At the DFT (r2SCAN) level, SrMn4O8 in P21/c shows a modulus of rigidity of 59 GPa and an elastic modulus (E) of 146 GPa.
At the DFT (r2SCAN) level, AuGeTe in Pmn2₁ shows a modulus of rigidity of 12 GPa and an elastic modulus (E) of 31 GPa.
At the DFT (r2SCAN) level, Nb₂RuIr₃ in Cmmm shows a modulus of rigidity of 150 GPa and an elastic modulus (E) of 386 GPa.
At the r2SCAN+rVV10 level, Ba₂CaAs₂ in P2₁/c shows a modulus of rigidity of 14 GPa and an elastic modulus (E) of 36 GPa.